Formula, Symmetry, Method, Result
Y2Ir5SnSi2, P4/mbm, r2SCAN meta-GGA, average atomic basin volume of yttrium from Bader analysis 13.2 Å³; average atomic basin volume of iridium from Bader analysis 21.2 Å³; average atomic basin volume of tin from Bader analysis 16.8 Å³; average atomic basin volume of silicon from Bader analysis 9.1 Å³
Ag2AuF, R3m, r2SCAN meta-GGA, average atomic basin volume of silver from Bader analysis 16.0 Å³; average atomic basin volume of gold from Bader analysis 18.6 Å³; average atomic basin volume of fluorine from Bader analysis 11.2 Å³